compound & symmetry & system & method & remark & metastable trap level E$_{t}$ − E$_{v}$ (+3/+4) [eV] & metastable trap level E$_{t}$ − E$_{v}$ (+2/+3) [eV] \\
\hline
monoclinic HfO$_{2}$ & P2$_{1}$/c & La-S pair (La$_{Hf}$–S$_{O}$) & r²SCAN & the host may rearrange around La_Hf–S_O(+3); a level of La_Hf–S_O may be missing & -0.13 & 1.31 \\